SevenNet-l3i5 (machine-learned potential) gives AgAu3In3Ni3 (P3m1) a formation energy of -0.05 eV per atom.

SevenNet-0 (machine-learned potential) predicts that Sc4Co3 (R-3m) (remark: without LO-TO splitting) has a highest zone-center phonon frequency of 225 cm⁻¹.